CH3CH2O adsorbed on Ru(0001) precovered with 1.9 chd per nm², 1.59 nm² cell, chd: 1,3-cyclohexadiene by optB88-vdW//rev-vdW-DF2 (remark: the same calculation in rev-vdW-DF2 missed its lab check on clean surfaces) -> reaction energy to form it from the gases CH4, H2O and H2 0.76 eV
AlH(CH3)* on acac-precovered NiAl(110) (mixed Al–Ni termination, 2.4 acac ligands/nm²), 1.64 nm² cell, acac: acetylacetonate by RPBE//rev-vdW-DF2 (remark: the same calculation in rev-vdW-DF2 missed its lab check on clean surfaces) -> formation energy referenced to solid aluminum and CH4 gas -0.07 eV
Rh(cyclo[C(CHCH3)CHCHCHCH])/Rh(100) by RPBE//rev-vdW-DF2 (remark: the same calculation in rev-vdW-DF2 missed its lab check; an adsorbate's ring lies on the surface, and has nearly left its metal) -> E_form (ref. Rh(s), CH4(g), H2(g)) 7.74 eV